rev-vdW-DF2 predicts that the band of the symmetric C-H stretch of CH3 bonded to C (2 modes per cell) at the reacting site after the step O-H* + Hf(MeCp)2Me(OMe) → O-Hf(MeCp)2(OMe)* + CH4 on (0001)-oriented α-Al2O3 with a hydroxylated surface (15.3 bridging OH sites/nm²) (lateral cell size 1.4 nm²) (remark: the product may have lower forms) has an avg. bond length (stretching bonds) of 1.104 Å.
r²SCAN gives V_O defect in amorphous Ga-Zn oxide, Ga/Zn = 1/2 (simulation cell of 156 atoms, sample ID 6, Fermi level at the conduction band bottom, energies vs. ½O2) (remark: a learned potential made the glass; not checked against measurements) a formation energy of the most stable site plus percolation barrier for migration, charge +2 of 4.33 eV.
scalar-relativistic ωB97M-V gives a neutral S atom interacting with a neutral Sc atom in vacuum (most stable electronic state found, E = 0 for the dissociated atoms) (remark: not checked against measurements) an E_int at R = 0.15 Å of 11588.2 eV, an E_int at R = 0.2 Å of 6648.3 eV, an E_int at R = 0.25 Å of 4244.9 eV, an E_int at R = 0.3 Å of 2888.9 eV, an E_int at R = 0.35 Å of 1977.8 eV and an E_int at R = 0.4 Å of 1396.4 eV.
RPBE//rev-vdW-DF2 gives NH3_ads + O_ads → NH2_ads + OH_ads on the Si termination of hexagonal MoSi2(10-11) (remark: a lower minimum lies just before the saddle) a reaction barrier referenced to the separately adsorbed reactants of 0.17 eV.
rev-vdW-DF2 gives the reaction MoI* → Mo* + I* on Mo/N-terminated β-Mo2N(001) a d(Mo–I) at the transition state for the bond being cleaved of 3.20 Å, a ν_imag of the transition state (magnitude, slab frozen) of 33 cm^-1, a transition-state net Bader charge of the adsorbate of -0.36 e and a ZPE correction to the forward barrier of -0.01 eV.
r2SCAN+rVV10 gives a Ru atom (in C8H8O2Ru; bonded to 6 C, and to 3 Cu of the surface) of reacted tricarbonyl(1,3-cyclohexadiene)ruthenium (split into C8H8O2Ru (on Cu) and CO (on Cu)) on pristine Cu(111) (1.14 nm⁻² coverage) (remark: other products may be lower) a minimum bond distance r_min(Ru–C) of 1.90 Å, a maximum bond distance r_max(Ru–C) of 2.31 Å, a shortest Ru–Cu bond length to the surface of 2.59 Å, a max. Ru-Cu bond length (adsorbate-substrate) of 2.66 Å and a height z (z = 0 at the top heavy atom of the adsorbate-free surface) of 2.2 Å.
BEEF-vdW on rev-vdW-DF2 geometries gives an ordered monolayer of the phosphonic acid C12H27O3P (R-PO(OH)2 → RPO3H* + ½ H2, R = dodecyl) on pristine W(110) (grafting density 4.72 molecules/nm², 1 per simulation cell) (remark: this kind of calculation missed its lab check; such changes were mostly too negative) a work function shift relative to the uncoated surface of -3.01 eV.
scalar-relativistic r2SCAN gives an isolated pair of neutral Fe atoms (lowest electronic state found, relative to the separate atoms) (remark: not checked against measurements) an E_int at R = 1.2 Å of 16.92 eV, an E_int at R = 1.3 Å of 9.499 eV, an E_int at R = 1.4 Å of 4.858 eV, an E_int at R = 1.5 Å of 2.161 eV, an E_int at R = 1.6 Å of 0.743 eV and an E_int at R = 1.8 Å of -0.991 eV.
rev-vdW-DF2 gives XeF2 on a distorted clean cubic TaN(100) surface (coverage 0.65 per nm², reacted: split into Xe (on Ta) and 2 × F (on Ta), 2 Xe-F bonds opened) (remark: the same calculation in r2SCAN+rVV10 missed its lab check; the thin slab distorts; the surface is metastable, as it has a lower form) a reactive adsorption energy E_ads vs. gas-phase adsorbate (more negative = stronger binding) of -8.23 eV.
ωB97M-V//ωB97X-D3(BJ) predicts that the gas-phase dissociation TaHF⁺ → TaF + H⁺ (remark: not checked against measurements) has a dissociation energy (T = 0 K) of 8.62 eV.
ωB97M-V//PBE0-D3(BJ) predicts that the gas-phase reaction SiH2F2 → SiH2F + F has an enthalpy of bond dissociation at 298 K of 663.0 kJ mol⁻¹, a reaction Gibbs free energy at 298 K and 1 bar of 619 kJ mol⁻¹, a reaction Gibbs free energy at 500 K and 1 bar of 589 kJ mol⁻¹ and a reaction Gibbs free energy at 700 K and 1 bar of 559 kJ mol⁻¹.
r²SCAN gives cubic carbon (Fd-3m) ([11-2] shear on (111) at fixed hydrostatic p = 4 GPa, other σij relaxed, σ and ε taken with respect to the unsheared state at p) a τ_true(γ = 1.4%) of 7.35 GPa, a τ_true(γ = 3.5%) of 18.0 GPa, a τ_true(γ = 7%) of 34.7 GPa, a τ_true(γ = 10.5%) of 49.9 GPa, a τ_true(γ = 14%) of 63.4 GPa and a τ_true(γ = 17.5%) of 75.1 GPa.